Calculated properties

r²SCAN on HSE06 geometries run on wurtzite AlN in P63mc, Ga on Al's site next to Li on Al's site, charge 0, spin 1, about Cs symmetry, nucleus: Ga with 4 N at 1.92 to 1.95 Å, part of the defect, 3.17 Å from the atom with the most spin finished: quadrupole coupling eQVzz/h of ⁶⁹Ga = 12.2 MHz, net spin on the atom (in its Voronoi cell) = -0.005 electrons
r2SCAN run on titanium silicon carbide (Ti3SiC2) in P6_3/mmc, interstitial Sb diffusion finished: Bader charge of Sb (in the lowest state) = -0.94 e, magnetic moment of Sb (in the lowest state) = 0 μB, relaxation volume (in the lowest state) = 16.4 Å³, shortest Sb-Ti distance (in the lowest state) = 2.74 Å, shortest Sb-Si distance (in the lowest state) = 3.13 Å
r2SCAN run on In-Ga-Zn oxide (amorphous, 1:2:1 metal atomic ratio), Ga atom (with a share of the trapped electrons; neighbours O at 1.86, 1.98 and 1.99 Å; nearest metal Zn at 2.36 Å; 3.17 Å from the defect) at interstitial H (charge -1; as a hydroxyl; nearest metals Zn at 2.2 Å, Ga at 2.2 Å, In at 2.7 Å, Zn at 2.8 Å and Ga at 3.1 Å) (remark: such values missed their lab check; a learned potential made the glass; metals trap two of the electrons, and in HSE06 such forms are almost never as stable as charge +1) finished: quadrupole coupling C_Q of ⁷¹Ga = -27.4 MHz, field-gradient asymmetry η = 0.77
RPBE run on interfacial Mg at coincident Cu(001)/TiN(001), one solute atom per 0.83 nm², matched at 13:9 surface cells, rotated by 33.7°, TiN strained by 1.5% and 1.5% (remark: the same calculation in r2SCAN missed its lab check; an idealized interface, with no sites tried inside the TiN) finished: Rice-Wang change in the work of separation per solute atom (negative if embrittling) (solute on the TiN fracture surface) = 1.84 eV